Calculated properties

PBEsol gives the (11-20) surface plane of rhombohedral In3Te [R-3m] (film 8.2 angstroms in thickness) a workfunction of 4.04 eV. MS-B86bl predicts that the (010) surface plane of monoclinic HgCsFCl2 [P2_1/m] (film 6.7 angstroms in thickness) (remark: doubtful: the cells may differ in a second way, such as a distortion that only some of them made, so their differences needn't come from the stated change) has an E_vac − E_CBM of 2.82 eV. HSE06 gives the (10-10) surface plane of hexagonal InMgCa [P-62m] (film 13.8 angstroms in thickness) (remark: doubtful) a workfunction of 3.16 eV. rev-vdW-DF2 predicts that a (110) film of CaY2Ru (about 10 Å thick (on the ordered crystal's own axes)) has a workfunction of 3.23 eV. HSE06 gives a neutral S monovacancy (site 4 of 4) in orthorhombic MoNbZr2S8 [Imm2] (24-atom simulation cell, with respect to the elemental phases) (remark: doubtful: it includes the strain energy of another functional's geometry) a formation energy E_f of 2.68 eV. r2SCAN predicts that Ge2Si7C [Cm] has an electronic density of states near the Fermi level (within about 0.4 eV) of 0.041 states/eV per atom. HSE06 predicts that the (010) surface of VHf3NbC5 [Imm2] (4.5 Å film) has a theoretical band gap Eg of 0.00 eV. optPBE-vdW predicts that triclinic CuRb4Si2O7 [P-1] has a maximum local spin moment of 0.527 Bohr magnetons. LDA predicts that the (11-20) surface plane of rhombohedral CuSiAsS [R3m] (film 3.8 angstroms in thickness) has a VBM depth below vacuum of 5.56 eV. r2SCAN gives tetragonal Al3Fe4V [P4/mmm] (remark: doubtful: the average over energy may be far from the value at the Fermi level itself, and can even change the other way) a spin polarization near the Fermi level of -60.77 %. HSE06 gives a neutral Te-on-Sc antisite (13-fold site) in hexagonal CoSc6Te2 [P-62m] (27-atom simulation cell, with respect to the elemental phases) (remark: doubtful: it includes the strain energy of another functional's geometry) a formation energy E_f of -0.63 eV. PBEsol+D3(BJ) gives a neutral Ga vacancy (site 3 of 4) in Ga4Al3P4As3 [Imm2] (28-atom cell, from the pure elements) (remark: doubtful: it includes the strain energy of another functional's geometry) a formation energy E_f of 4.05 eV. vdW-DF2 predicts that the (110) surface plane of tetragonal Cu5Pd4 [I4/mmm] (film 22.6 angstroms in thickness) (remark: doubtful: it includes the strain energy of another functional's geometry) has a γ_surf of 1.18 J m-2. PBEsol gives the (101) surface of Ti3Fe2Al [P4/mmm] (5.6 Å film) an electronic density of states near the Fermi level (within about 0.2 eV) of 1.157 states/eV per atom. r2SCAN+rVV10 predicts that a neutral P vacancy (site 5 of 5) in In5Al2N2P5 [Imm2] (28-atom cell) has a theoretical HOMO-LUMO gap of 0.000 eV. HSE06 gives the (10-10) surface plane of hexagonal Fe2Si [P-62m] (film 11.1 angstroms in thickness) a workfunction of 4.68 eV. PET-OMat-S (machine-learned potential) gives tetragonal AlNiScN [P4/nmm] a compression modulus of 137 GPa. HSE06 predicts that the (110) surface plane of monoclinic BiCdS2Cl [C2/m] (film 11.3 angstroms in thickness) has a theoretical minimum direct energy gap of 2.978 eV. PET-OMat-S (machine-learned potential) predicts that Cu incorporated on the Pd sublattice (4-fold site) in trigonal Pd2Si [P31m] (sublattice concentration 1/18) has a substitution energy of 0.93 eV. r2SCAN gives the (100) surface of Ba2Au [I4/mcm] (11.8 Å film) a γ_surf of 0.26 J m-2. r2SCAN gives a (10-10) film of ZrNiAuAl (about 11 Å thick, with Zn for the outermost Au) an electronic density of states near the Fermi level (within about 0.2 eV) of 0.526 states/eV per atom. r2SCAN+D3(BJ) gives Zn incorporated on the Fe sublattice (site 1 of 2) in triclinic FeCl3 [P1] (sublattice concentration 1/8) a net spin magnetisation per cell of 4 Bohr magnetons and a maximum local spin moment of 3.837 Bohr magnetons. r2SCAN+D4 gives the (010) surface plane of orthorhombic ZnHg3CdSe5 [Imm2] (film 8.5 angstroms in thickness) an E_vac − E_CBM of 4.55 eV. r2SCAN+SOC predicts that the (010) surface of Zr2AlSi2 [C2/c] (7.8 Å film) (remark: doubtful: the k-mesh, or the interpolation on it, may be too coarse) has a workfunction of 3.78 eV. LDA predicts that Pb incorporated on the Sn sublattice in hexagonal Sn3Zr5C [P6_3/mcm] (sublattice concentration 1/12) (remark: doubtful: it includes the strain energy of another functional's geometry) has a substitution energy of 0.75 eV. mBEEF predicts that Sb incorporated on the Se sublattice in hexagonal NaSe [P6_3/mmc] (sublattice concentration 1/16) (remark: doubtful: it includes the strain energy of another functional's geometry) has a substitution energy of 1.88 eV. PBEsol predicts that Hf incorporated on the Nb sublattice in Cr3Si-type Nb3Si (sublattice concentration 1/24) has a substitution energy of 0.35 eV. LDA gives the (100) surface of LaRhSi2 [P21/m] (8.8 Å film) (remark: doubtful: it includes the strain energy of another functional's geometry) a γ_surf of 1.48 J m-2. HSE06 gives Ta substituting for Sc in Sc2TiNbGe2 [P-4m2] (1 in 8) (remark: doubtful: it includes the strain energy of another functional's geometry) a substitution energy of 1.19 eV. SCAN predicts that orthorhombic Fe2NbZrP2 [Pmn2_1] has an electronic density of states near the Fermi level (within about 0.4 eV) of 0.577 states/eV per atom. r2SCAN predicts that a neutral Ni monovacancy (next to 4 Al, 4 Cu and 6 Ni) in tetragonal Al2CuNi3 [P4/mmm] (cell size N_atoms = 24) (remark: doubtful: the average over energy may be far from the value at the Fermi level itself, and can even change the other way) has an electronic density of states near the Fermi level (within about 0.4 eV) of 0.446 states/eV per atom. SOGGA gives the (10-10) surface plane of hexagonal SnPtY [P-62m] (film 19.3 angstroms in thickness) an electronic density of states near the Fermi level (within about 0.2 eV) of 0.471 states/eV per atom.